TiSiC₂ (P6₃mc), -0.75% uniaxial strain along [11-20] by r²SCAN (remark: doubtful) => me* 0.68 m₀
Mn-Fe-Pt-Ni compound Mn₂Fe₃Pt₂Ni (Pmm2), at 9 GPa by r²SCAN (remark: not the ground state) => lattice parameter a 3.513 Å, lattice parameter b 5.374 Å, unit cell dimension c 5.455 Å, crystallographic density Dx 11.71 g/cm^3, mean nearest-neighbour (NN) spacing 2.584 Å, shortest Fe nearest-neighbour distance 2.575 Å
La-Zr-Pb compound LaZr₂Pb (Cmcm) by r²SCAN => mean density of states in a window of roughly ±0.2 eV centred on EF 0.831 states/eV per atom, G_Hill 32.03 GPa, Hill-averaged Young's modulus 82.69 GPa, ν (Hill average) 0.291, vL (polycrystal) 3.768 km s⁻¹, polycrystalline shear wave velocity 2.046 km s⁻¹
ordered W₀.₇₅Mo₀.₂₅O₃ (I4mm) by PBE0 => calculated bandgap 2.17 eV